crystal; symmetry; case; method; remark; formation energy E_f [eV]
AgCu4F8; C2/m; neutral Cu vacancy (site 1 of 2), 26-atom cell, from the pure elements; r2SCAN+rVV10; doubtful: it includes the strain energy of another functional's geometry; 0.52
FeMoRh14; P4/mmm; neutral Fe-on-Rh antisite defect (Fe_Rh) (site 4 of 5), 32-atom cell, from the pure elements; r2SCAN; doubtful; 0.22
Ba2AgCu3As4; P-4m2; neutral As vacancy (site 1 of 3), 30-atom cell, from the pure elements; vdW-DF2; doubtful: it includes the strain energy of another functional's geometry; -0.18
Sn2SrTe3; P-3m1; neutral Te-on-Sn antisite defect (Te_Sn), 24-atom cell, from the pure elements; PBEsol; -; 1.89